- orthorhombic BrO4Y3 (Cmcm), bromine self-interstitial: r2SCAN with HSE06 band edges zero-phonon line for electron capture in charge state 0 3.37 eV, reorganization energy for electron capture by the q = 0 defect 1.20 eV, average phonon energy for electron capture in charge state 0 44 meV, lower limit on the Huang–Rhys factor for electron capture by a center of charge 0 27.1, classical activation energy for non-radiative electron capture by a centre of charge 0 0.99 eV, peak photon energy emitted if electron capture by the 0 charge state is radiative 2.18 eV
- X2-O5SiY2 (C2/c), magnesium at the yttrium position, 8f site at (0.14, 0.12, 0.84): r2SCAN with HSE06 band edges (remark: further charges may be stable) zero-phonon line for electron capture in charge state 0 4.84 eV, reorganization energy for electron capture by the q = 0 defect 1.50 eV, average phonon energy for electron capture in charge state 0 50 meV, lower limit on the Huang–Rhys factor for electron capture by a center of charge 0 29.8, classical activation energy for non-radiative electron capture by a centre of charge 0 1.85 eV, peak photon energy emitted if electron capture by the 0 charge state is radiative 3.34 eV
- tetragonal AlCuGeS4 (I-4), interstitial hydrogen atom: r2SCAN with HSE06 band edges E_ZPL (hole capture, initial charge -1) 1.73 eV, lattice reorganization energy λ (h⁺ capture, initial q = -1) 0.84 eV, vertical emission energy for radiative hole capture by the -1 state 0.89 eV, free-to-bound emission linewidth at 300 K (hole capture in charge state -1) 0.50 eV
- 4H-CSi (P63mc), lithium at the silicon position, site at 0 0 0, multiplicity 2, Wyckoff letter a: DD-RSH-CAM E_ZPL (hole capture, initial charge -2) 1.76 eV, lattice reorganization energy λ (h⁺ capture, initial q = -2) 0.35 eV, mean energy of the phonons coupled to hole capture by a centre of charge -2 77 meV, lower bound on the electron–phonon coupling strength (Huang–Rhys S) for hole capture at defect charge -2 4.6, classical barrier for nonradiative hole capture in charge state -2 1.39 eV, vertical emission energy for radiative hole capture by the -2 state 1.40 eV
- tetragonal OSZn2 (I-42d), sulfur self-interstitial: r2SCAN with HSE06 band edges zero-phonon line for electron capture in charge state +1 1.85 eV, reorganization energy for electron capture by the q = +1 defect 0.46 eV, average phonon energy for electron capture in charge state +1 45 meV, lower limit on the Huang–Rhys factor for electron capture by a center of charge +1 10.3, classical activation energy for non-radiative electron capture by a centre of charge +1 1.06 eV, peak photon energy emitted if electron capture by the +1 charge state is radiative 1.39 eV
- orthorhombic BaMgO2 (Cmcm), magnesium vacancy defect: r2SCAN with HSE06 band edges zero-phonon line for electron capture in charge state -1 3.10 eV, reorganization energy for electron capture by the q = -1 defect 0.88 eV, average phonon energy for electron capture in charge state -1 41 meV, lower limit on the Huang–Rhys factor for electron capture by a center of charge -1 21.4, classical activation energy for non-radiative electron capture by a centre of charge -1 1.39 eV, peak photon energy emitted if electron capture by the -1 charge state is radiative 2.22 eV
- tetragonal Al2Se4Zn (I-4), selenium antisite on the zinc site: r2SCAN with HSE06 band edges (remark: further charges may be stable) E_ZPL (hole capture, initial charge -2) 2.04 eV, lattice reorganization energy λ (h⁺ capture, initial q = -2) 0.60 eV, vertical emission energy for radiative hole capture by the -2 state 1.44 eV, free-to-bound emission linewidth at 300 K (hole capture in charge state -2) 0.43 eV
- orthorhombic Cl2O2U (Pnma), nitrogen at the oxygen position, 4c lattice site at (0.33, 0.25, 0.29) in reduced coordinates: r2SCAN with HSE06 band edges (remark: further charges may be stable) zero-phonon line for electron capture in charge state 0 2.37 eV, reorganization energy for electron capture by the q = 0 defect 0.43 eV, average phonon energy for electron capture in charge state 0 45 meV, lower limit on the Huang–Rhys factor for electron capture by a center of charge 0 9.6, classical activation energy for non-radiative electron capture by a centre of charge 0 2.20 eV, peak photon energy emitted if electron capture by the 0 charge state is radiative 1.94 eV
- Ruddlesden-Popper Ba2ZrO4 (I4/mmm), K on Ba's site: r2SCAN with HSE06 band edges zero-phonon line for electron capture in charge state 0 3.76 eV, reorganization energy for electron capture by the q = 0 defect 1.13 eV, average phonon energy for electron capture in charge state 0 44 meV, lower limit on the Huang–Rhys factor for electron capture by a center of charge 0 25.9, classical activation energy for non-radiative electron capture by a centre of charge 0 1.55 eV, peak photon energy emitted if electron capture by the 0 charge state is radiative 2.64 eV
- zinc-blende InP (F-43m), W on In's site: r2SCAN+rVV10 with HSE06 band edges E_ZPL (hole capture, initial charge 0) 1.14 eV, lattice reorganization energy λ (h⁺ capture, initial q = 0) 0.10 eV, vertical emission energy for radiative hole capture by the 0 state 1.04 eV, free-to-bound emission linewidth at 300 K (hole capture in charge state 0) 0.17 eV
- orthorhombic AgNbRb2S4 (Fddd), sulfur self-interstitial: r2SCAN+rVV10 with HSE06 band edges (remark: further charges may be stable) zero-phonon line for electron capture in charge state +1 2.77 eV, reorganization energy for electron capture by the q = +1 defect 0.35 eV, average phonon energy for electron capture in charge state +1 31 meV, lower limit on the Huang–Rhys factor for electron capture by a center of charge +1 11.0, classical activation energy for non-radiative electron capture by a centre of charge +1 4.23 eV, peak photon energy emitted if electron capture by the +1 charge state is radiative 2.42 eV
- rutile (O2Ti), silver at the titanium position: HSE E_ZPL (hole capture, initial charge -3) 1.86 eV, lattice reorganization energy λ (h⁺ capture, initial q = -3) 0.78 eV, mean energy of the phonons coupled to hole capture by a centre of charge -3 76 meV, lower bound on the electron–phonon coupling strength (Huang–Rhys S) for hole capture at defect charge -3 10.2, classical barrier for nonradiative hole capture in charge state -3 0.38 eV, vertical emission energy for radiative hole capture by the -3 state 1.08 eV